{"compound": "MoO2Cl2* → MoO2Cl* + Cl* on Mo(110) precovered with 3.6 CH3/nm²", "system": "1.12 nm² cell", "method": "optB88-vdW//rev-vdW-DF2", "remark": "the same calculation in rev-vdW-DF2 missed its lab check on clean surfaces' barriers", "activation energy from the adsorbed reactant [eV]": 0.47}
{"compound": "a-In-Zn-O (cation ratio In:Zn = 1:3)", "system": "Zn atom (bonded to 4 O; 3.30 Å from the defect) at an O vacancy (charge +2; the missing O was bonded to 1 In and 3 Zn; nearest metals Zn at 2.2 Å, Zn at 2.4 Å, Zn at 2.4 Å, In at 2.6 Å and Zn at 3.1 Å)", "method": "HSE06 on r2SCAN geometries", "remark": "such values missed their lab check; a learned potential made the glass", "⁶⁷Zn NMR quadrupolar coupling parameter C_Q [MHz]": -16.1}
{"compound": "Cu", "space_group": "Fm-3m", "system": "adsorbed atomic Br on the (100) surface, unreconstructed, with the step along [011], on the vicinal (9 -1 1) surface with terraces 11.4 Å wide, one Br per 7.6 Å of step, with Br at the step, bonded to 2 Cu of the step's edge and 2 Cu of the terrace", "method": "r2SCAN+rVV10 on rescaled PBEsol geometries", "remark": "not checked against measurements", "relative energy ΔE with respect to the most favorable terrace site [eV]": -0.03}
{"compound": "HfZrO4 (HZO)", "space_group": "Pc", "system": "complex formed by a substitutional magnesium impurity at the hafnium site and a substitutional carbon impurity at the oxygen site, polar orthorhombic phase, Hf and Zr in alternate (001) planes, charge +1, spin 1/2, on the O site with 2 Hf and 1 Zr at a mean 2.11 Å, about C1 symmetry, nucleus: C with 2 O at 1.38 to 1.41 Å, 1 Mg at 2.23 Å and 1 Hf at 2.26 Å, part of the defect and with the most spin", "method": "DD-PBE0 on HSE06 geometries", "remark": "this charge is never the stable one", "¹³C isotropic hyperfine parameter a_iso [MHz]": 66.9, "dipolar ¹³C hyperfine coupling constant T (A∥ = a_iso + 2T) [MHz]": 60.2, "Voronoi spin population of the atom [electrons]": 0.560}
{"compound": "gallium antimonide-I", "system": "antisite antimony on the gallium sublattice, net spin 0 μB at charge +2 and 1 μB at charge +1", "method": "DFT (r2SCAN)", "remark": "such barriers missed their lab check, and real ones can be far lower", "Marcus barrier for electron capture in charge state +2 [eV]": 0.14, "classical thermal barrier for hole capture from the 1D configuration-coordinate model, starting charge state +1 [eV]": 0.01, "Marcus activation energy for hole capture by the defect in charge state +1 [eV]": 0.01}
{"compound": "Al2O3 (amorphous, 7.2 surface OH per nm²)", "system": "surface O atom (bonded to H and 2 Al, and to Mg of the adsorbate; donating an H bond to O; 1.3 Å below the adsorbate-free surface's top heavy atom) beside adsorbed MgCp2 (with a ligand detached from its metal), coverage 0.90 per nm²", "method": "r2SCAN on r2SCAN+rVV10 geometries", "remark": "one small patch, and a learned potential made the glass; the surface is metastable, as it has a lower form; partly dissociated, with a bond stretched by over 18%; a bond of the surface opens", "O Bader charge (ground state) [e]": -1.56, "Bader charge on core-ionised O, counting the hole's positive charge [e]": -0.95}
{"compound": "gas-phase dissociation CoCp(PMe3)⁻ → Co(PMe3)⁻ (as loosely held pieces) + Cp", "method": "ωB97M-V//ωB97X-D3(BJ)", "remark": "not checked against measurements; more diffuse functions might bind the anion more; the ion is at best metastable; a dipole-bound anion wouldn't show in this basis", "fragmentation energy at 0 K [eV]": 3.45}
{"compound": "α-PbO2 form of TiO2 co-doped on the Ti sublattice with 1 La and 1 V per 16 formula units", "system": "lowest arrangement found, stress-free", "method": "DFT (LDA)", "remark": "the same calculation in r2SCAN+rVV10 missed its lab check; the rutile cell is partly reconstructed; the rutile cell can't hold a distortion that may lower it; the α-PbO2-type cell is partly reconstructed; these methods wrongly put other TiO2 phases below rutile; the α-PbO2-type cell's phonons weren't tested", "energy difference ΔE relative to the rutile structure [meV per formula unit]": -52.6}
{"compound": "oxygen vacancy with 2 adjacent Hf replaced by 2 Al near the interface between amorphous HfO2 and amorphous In2O3", "system": "1.0 Å into the amorphous HfO2 from interface 1", "method": "hybrid DFT (HSE06)", "remark": "one site in one model; a metastable level; involves a charge at which the stack's own anions bond to each other; this method missed its lab check", "Fermi level above the amorphous In2O3 VBM at which charge states +2 and +1 have equal formation energy [eV]": 1.49}
{"compound": "a-In-Ga-O (cation ratio In:Ga = 3:1)", "system": "In atom (bonded to 6 O; 3.34 Å from the defect) at interstitial H (charge -1; as a hydroxyl; nearest metals In at 2.5 Å, In at 2.6 Å, In at 2.8 Å, In at 3.0 Å and In at 3.3 Å)", "method": "DFT (r2SCAN)", "remark": "not checked against measurements; a learned potential made the glass; it may ionize in a larger cell; metals trap two of the electrons, and in HSE06 such forms are almost never as stable as charge +1; without the cell's charged background, about 0.2 eV higher per unit of positive charge; with the core hole its sign may differ", "In 1s binding energy shift without final-state effects, relative to the In average in the defect-free film [eV]": -0.40, "initial-state contribution to the In 1s binding energy shift, referenced to the same atom with no defect present [eV]": 0.08}
{"compound": "diamond-cubic Ge", "space_group": "Fd-3m", "system": "As on Ge's site next to Bi on Ge's site, net spin 1 μB at charge +1 and 0 μB at charge 0", "method": "DFT (r2SCAN)", "remark": "one charge is never the lowest (negative U); it has rearranged away from the named sites; one vibration describes it poorly; such values missed their lab check", "effective harmonic phonon energy of the q = +1 potential energy curve in the +1/0 configuration coordinate diagram [meV]": 10, "effective harmonic phonon energy of the q = 0 potential energy curve in the +1/0 configuration coordinate diagram [meV]": 12}
{"compound": "RuO4 on 1 ML H-capped Si(110) (one H atop each top Si)", "system": "coverage 0.80 per nm², reacted: split into RuO3H (with H from the surface, on Si) and O (on Si), 1 Ru-O bond opened", "method": "ωB97M-V//r2SCAN+rVV10", "remark": "not checked against measurements; other products may be lower", "reactive adsorption energy from the gas (negative if exothermic) [eV]": -7.85}